Calculated properties

compound & space group & case & theory & coherence (tunnelling) conductivity normalised to total κL at 300 K (BTE, MLIP force constants) [%] & proportion of heat-carrying phonon scattering due to 4-phonon interactions at 300 K (Peierls-Boltzmann equation, machine-learning force field) [%] & phonon mean free path at 50% cumulative lattice thermal conductivity at 300 K (BTE, machine-learning potential) [nm] & BTE-calculated a-axis lattice thermal conductivity κL at T = 300 K using a machine learning potential (MLP) [W/m·K] & κL along b at 300 K (BTE, MLIP) [W/m·K] & c-axis κ_lat at 300 K from Boltzmann transport with a machine-learned force field [W/m·K] \\
\hline
RuSi2 & Cmce & temperature: 300 & Boltzmann equation in PET-MAD, on a structure that the potential relaxed and DFT didn't & 3.49 & 2.7 & 49.7 & 14.56 & 14.10 & 14.25 \\
SrBi2O6 & No. 162 & temperature: 300 & Boltzmann equation in PET-MAD, on a structure that the potential relaxed and DFT didn't & 2.49 & 5.7 & 40.3 & 7.65 & 7.65 & 3.91 \\